Simulation summary

With SevenNet-0+D3(BJ) (machine-learned potential), we obtain for Bi2OSe2 [C2/m] a bulk modulus of 39 GPa.